{"compound": "Cd2OSe", "space_group": "Cmc21, No. 36", "system": "(100) face, 3.7 Å film", "method": "r2SCAN+D3(BJ)-ATM", "EA [eV]": 3.9}
{"compound": "Ra2ZrO4", "space_group": "I4/mmm", "system": "(100) surface, 10.5 Å film", "method": "HISS", "EA [eV]": 1.0}
{"compound": "ZnAlSbTe", "space_group": "R3m", "system": "(11-20) surface, 8.7 Å film", "method": "PBEsol", "EA [eV]": 3.9}
{"compound": "Hf2TiSe6", "system": "sheet", "method": "PBEsol", "EA [eV]": 5.3}
{"compound": "cadmium chloride (CdCl2)", "space_group": "R-3m, No. 166", "system": "sheet, 2 layers", "method": "r2SCAN+D3(BJ)", "EA [eV]": 3.9}
{"compound": "indium diiodide (InI2)", "system": "(001) film, about 11 Å thick, with Cl for the outermost I", "method": "HSE12", "EA [eV]": 3.7}
{"compound": "SbAt3", "space_group": "R-3, No. 148", "system": "sheet, 2 layers", "method": "HSE06+D3(BJ)", "EA [eV]": 4.1}
{"compound": "tin monoxide (SnO)", "space_group": "P212121, No. 19", "system": "(010) face, 5.4 Å film", "experiment": "SnO (P4/nmm): electron affinity 3.8 eV (printed film about 4 nm thick, UPS)", "method": "PBEsol", "EA [eV]": 3.4}
{"compound": "ZnPS3", "space_group": "P-1, No. 2", "system": "sheet, 1 layer", "method": "LDA", "EA [eV]": 3.5}
{"compound": "CuPt-ordered InGaSb2", "space_group": "R3m, No. 160", "system": "(11-20) face, 8.9 Å film", "method": "PBEsol", "EA [eV]": 4.0}
{"compound": "Zn2HfO4", "space_group": "Pbam", "system": "(010) surface, 14.4 Å film", "method": "TASK", "EA [eV]": 1.5}
{"compound": "lithium ytterbium oxide (LiYbO2)", "system": "(001) film, about 7 Å thick, with Y for the outermost Yb", "method": "r2SCAN", "remark": "4f levels left out", "EA [eV]": 1.1}
{"compound": "Pb3S2Se", "space_group": "C2/c", "system": "(010) surface, 12.7 Å film", "method": "HSE06", "EA [eV]": 3.3}
{"compound": "CsLaTe2", "space_group": "R-3m", "system": "(11-20) surface, 7.0 Å film", "method": "r2SCAN+D3(BJ)-ATM", "EA [eV]": 2.6}
{"compound": "YAgSSe", "space_group": "R-3m, No. 166", "system": "(10-11) face, 11.2 Å film", "method": "PBEsol", "EA [eV]": 3.8}
{"compound": "RbIF", "system": "(101) film, about 8 Å thick (on the ordered crystal's own axes)", "method": "HISS", "EA [eV]": 2.1}
{"compound": "IrPTe", "space_group": "P21/c, No. 14", "system": "(001) face, 12.1 Å film", "method": "TPSS", "EA [eV]": 4.5}
{"compound": "calcium stannate (CaSnO3)", "system": "(110) film, about 12 Å thick (on the ordered crystal's own axes), with Pb for the outermost Ca", "method": "PBEsol", "EA [eV]": 3.9}
{"compound": "CsICl6", "space_group": "R-3m, No. 166", "system": "(11-20) face, 5.0 Å film", "method": "LDA", "EA [eV]": 5.9}
{"compound": "Rb2PbO3", "space_group": "Pnma, No. 62", "system": "(110) face, 7.9 Å film", "method": "r2SCAN", "EA [eV]": 2.4}
{"compound": "strontium oxide (SrO)", "space_group": "P63/mmc, No. 194", "system": "(10-11) face, 6.0 Å film", "experiment": "SrO (Fm-3m): electron affinity 1 eV", "method": "r2SCAN+SOC", "EA [eV]": 2.5}
{"compound": "Ga6P2As3Sb", "space_group": "Cm, No. 8", "system": "(010) face, 17.9 Å film", "method": "mBEEF", "EA [eV]": 4.0}
{"compound": "ZrTi3Te8", "system": "sheet", "method": "HSE06", "remark": "doubtful", "EA [eV]": 4.7}
{"compound": "Ba2CdAsBi", "space_group": "Cmc21, No. 36", "system": "(110) face, 9.1 Å film", "method": "PBEsol", "EA [eV]": 2.1}
{"compound": "Ba2BiNbO6", "space_group": "C2/m, No. 12", "system": "(010) face, 6.0 Å film", "method": "HISS", "EA [eV]": 2.0}
{"compound": "Na4CdAs2", "space_group": "R-3m", "system": "(11-20) surface, 5.1 Å film", "method": "HSE06", "EA [eV]": 2.3}
{"compound": "RbScTe2", "space_group": "P63/mmc", "system": "(11-20) surface, 4.3 Å film", "method": "PBEsol", "EA [eV]": 3.1}
{"compound": "Cd2SPo", "space_group": "I-42d, No. 122", "system": "(110) face, 6.7 Å film", "method": "HSE06", "EA [eV]": 3.7}
{"compound": "sodium gallate (NaGaO2)", "space_group": "I-42d, No. 122", "system": "(110) face, 3.7 Å film", "method": "LDA", "EA [eV]": 2.4}
{"compound": "Sc2BiSbTe6", "space_group": "Pm", "system": "sheet, 2 layers", "method": "r2SCAN+rVV10", "remark": "doubtful", "EA [eV]": 5.9}
{"compound": "Ga2PSb", "space_group": "I-42d, No. 122", "system": "(110) face, 16.3 Å film", "method": "PBEsol", "EA [eV]": 4.1}
{"compound": "Ga4AlAsSb4", "space_group": "Cm", "system": "(010) surface, 8.5 Å film", "method": "HISS", "EA [eV]": 3.8}